DFT results

Crystal, Symmetry, Theory, Result
tetragonal Y2ScAu3, "P4/mmm, no. 123", DFT-r2SCAN, average Y Bader charge 1.73 e; average Sc Bader charge 1.66 e; average Au Bader charge -1.71 e
Ba2Pd5Si4, Cmce, DFT-r2SCAN, DOS at the Fermi level 0.36 per eV per atom
rhombohedral MgNiO2, "R-3m, no. 166", r2SCAN+U, average Mg Bader charge 1.75 e; average Ni Bader charge 1.28 e; average O Bader charge -1.51 e
trigonal Pb2Bi2Se5, "P-3m1, no. 164", r2SCAN+rVV10, electron DOS effective mass 0.25 m₀; effective density of states for electrons at T = 300 K 3.2e+18 cm⁻³; energy of the next conduction band above the lowest one 0.48 eV; effective mass of holes 0.36 m₀; density-of-states mass m_d* for holes 0.35 m₀; effective density of states at the valence band edge at 300 K 5.2e+18 cm⁻³
TaNiSe2, P21/c, r2SCAN+rVV10, average Ni Bader charge -0.04 e; average Ta Bader charge 1.43 e; average Se Bader charge -0.70 e
orthorhombic BaCuP2, "Cmcm, no. 63", DFT-r2SCAN, resistivity–mean free path product along the worst axis 300 ×10⁻¹⁶ Ω m²
tetragonal Cs2RbSr2Br7, "I4/mmm, no. 139", r2SCAN with spin–orbit coupling, hole-band spin splitting 0.00 meV; spin-splitting parameter α of the valence band 0.00 eV Å; spin splitting of the conduction band 0.00 meV; spin-splitting parameter α of the conduction band 0.00 eV Å
HfRuGa, P-62m, DFT-r2SCAN, interband contribution to ε_2 at 3 eV 19; interband contribution to ε_2 at 5 eV 13